When gaseous SiFClI2⁺ (doublet, cation of: chlorofluorodiiodosilane) is calculated with ωB97X-D3(BJ), the Hirshfeld spin population on the Cl atom is 0.00 and the Hirshfeld ρs per I atom is 0.50.
When gaseous SiH2ClI⁺ (doublet, cation of: chloroiodosilane) is calculated with ωB97X-D3(BJ), the Hirshfeld spin population on the Cl atom is 0.10 and the Hirshfeld spin population on the I atom is 0.89.
When gaseous SiClBr2I⁺ (doublet, cation of: dibromochloroiodosilane) is calculated with ωB97X-D3(BJ), the Hirshfeld spin population on the Cl atom is 0.00, the lowest Hirshfeld spin population among the bromine atoms is 0.00, the maximum Hirshfeld spin population on a single Br atom is 0.29 and the Hirshfeld spin population on the I atom is 0.70.
We ran ωB97X-D3(BJ) on gaseous FeCpCl(CO)⁺ (quartet, cation of: carbonylchloro(cyclopentadienyl)iron) and found that its Hirshfeld spin population on the Cl atom is 0.25 and its spin population (Hirshfeld) of coordinated CO is 0.01.
We ran ωB97X-D3(BJ) on gaseous MoOCl(OEt)⁺ (doublet, cation of: chloro(ethoxo)oxomolybdenum) and found that its Hirshfeld spin population on the Cl atom is 0.03 and its Hirshfeld spin population of the ethoxide ligand is 0.04.
We ran ωB97X-D3(BJ) on gaseous CF2ClBr⁺ (doublet, cation of: bromochlorodifluoromethane) and found that its Hirshfeld spin population on the Cl atom is 0.32 and its Hirshfeld spin population on the Br atom is 0.68.
When gaseous SiF2ClI⁻ (doublet, anion of: chlorodifluoroiodosilane) is calculated with ωB97X-D3(BJ), the Hirshfeld spin population on the Cl atom is 0.16 and the Hirshfeld spin population on the I atom is 0.31.
We ran ωB97X-D3(BJ) on gaseous MoOCl(OEt)⁻ (doublet, anion of: chloro(ethoxo)oxomolybdenum) and found that its Hirshfeld spin population on the Cl atom is 0.06 and its Hirshfeld spin population of the ethoxide ligand is 0.05.
We ran ωB97X-D3(BJ) on gaseous MoO2Cl(NH2)⁻ (doublet, anion of: amidochlorodioxomolybdenum) (remark: a structure keeps a stray imaginary mode) and found that its Hirshfeld spin population on the Cl atom is 0.07 and its sum of Hirshfeld atomic spin populations over the amido ligand is 0.06.
When gaseous MoOCl(OH)⁻ (doublet, anion of: chloro(hydroxo)oxomolybdenum) is calculated with ωB97X-D3(BJ), the Hirshfeld spin population on the Cl atom is 0.06 and the Hirshfeld spin density on the hydroxide ligand is 0.04.
When gaseous Ru(allyl)Cl(CO)⁻ (doublet, anion of: (allyl)(carbonyl)chlororuthenium) is calculated with ωB97X-D3(BJ), the Hirshfeld spin population on the Cl atom is 0.01 and the spin population (Hirshfeld) of coordinated CO is -0.02.
When gaseous MoO2ClI⁺ (doublet, cation of: chloroiododioxomolybdenum) is calculated with ωB97X-D3(BJ), the Hirshfeld spin population on the Cl atom is 0.00 and the Hirshfeld spin population on the I atom is 0.95.